DFT results

At the PBEsol level, the band of the O-H stretch of hydrogen-bonded OH bonded to Si (one mode per cell) at the reacting site after the step O-HfBr3* + H2S → O-HfBr2(SH)* + HBr (earlier: HfBr4 binds at O-H and loses Br as HBr) on (101) surface of α-cristobalite SiO2 with 4.9 Q³ silanols/nm² (cell area 1.6 nm²) (remark: not checked against measurements; the product may have lower forms) shows an infrared intensity per cell for polarization perpendicular to the surface of 260 km/mol.